Within DD-PBE0 on HSE06 geometries, the (Va_O–H_i) defect complex in θ-Al2O3 (C2/m) (charge 0, spin 1/2, on the O site with 3 Al at a mean 1.79 Å, about Cs symmetry, nucleus: Al with 6 O at 1.85 to 2.00 Å, 3.25 Å from the atom with the most spin, mean of 2 alike) (remark: this charge is never the stable one; the isotropic part lacks core polarization) is found to have an isotropic ²⁷Al hyperfine coupling a of 16.3 MHz and an axial ²⁷Al hyperfine coupling b (A∥ = a + 2b) of 1.15 MHz.

Within PBEsol on HSE06 geometries, the (Hf_Al–Si_Al) defect complex in wurtzite AlN (charge +1, spin 1/2, about C1 symmetry, nucleus: Al with 4 N at 1.87 to 1.90 Å, 3.03 Å from the atom with the most spin) (remark: sensitive to the k-mesh; the isotropic part lacks core polarization) is found to have an isotropic ²⁷Al hyperfine coupling a of 47.2 MHz and an axial ²⁷Al hyperfine coupling b (A∥ = a + 2b) of -0.30 MHz.